Bi4PdO5(SO4)2 in P-4 by r²SCAN → modulus of elasticity in shear 15 GPa, modulus of elasticity 37 GPa
ordered Sr5.5Ca0.5Si2Se5 in P21/m, no. 11 by r²SCAN → modulus of elasticity in shear 26 GPa, modulus of elasticity 64 GPa